Calculated properties

Crystal, Space group, Case, Theory, Remark, Result
LuNi4Ga2Al, R-3m, -, WC, -, density of states N(E) averaged over approximately E_F ± 0.2 eV 0.479 states/eV per atom
manganese hexafluorotitanate (MnTiF6), P-1, (010)-plane biaxial strain: -3%, PET-OMat-S (machine-learned potential), -, "strain energy per atom 4.098 meV per atom; average in-plane normal stress (+ tensile, − compressive) -1.530 GPa"
Ca5Bi2OSe, P4/mmm, -, PBEsol, -, average volume per atom 26.2 Å3/atom
HgSbAs, P3m1, -, optB88-vdW, doubtful: it includes the strain energy of another functional's geometry, energy relative to the R3m phase -77.76 meV per atom
Ca2Ga2O5, Ima2, -, PBEsol, doubtful, hole effective mass m_h* harmonically averaged over directions 1.020 m_0
Mn2Rh4NiPd, Cmmm, -, r²SCAN, -, density of states N(E) averaged over approximately E_F ± 0.2 eV 1.159 states/eV per atom; spin polarisation near the Fermi level 29.71 %; maximum spin magnetic moment on a single atom 3.610 μB
ordered In0.5Ga0.5Te0.75S0.25, Cmcm, -, LDA, doubtful: it includes the strain energy of another functional's geometry, ΔE relative to the Fmm2 configuration -2.107 meV per atom
ordered Sn0.6Ge0.1Si0.3, R3m, (0001)-plane biaxial strain: +1.5%, TPSS, "doubtful: the k-mesh, or the interpolation on it, may be too coarse", density of states N(E) averaged over approximately E_F ± 0.2 eV 0.085 states/eV per atom
BaHfBi2O8, C2/m, -, mBEEF, doubtful, hole effective mass m_h* harmonically averaged over directions 4.631 m_0
Mn2Co4AlGe, P4/mmm, "ε_[001] = +1.5%, uniaxial", PBEsol, -, average volume per atom 11.3 Å3/atom
Mn2Fe2PtNi3, I4mm, -, LDA, doubtful: it includes the strain energy of another functional's geometry, formation energy from the elements 0.01 eV per atom
MgGaAlSe3Te, P1, -, HSE06, -, compression modulus 36 GPa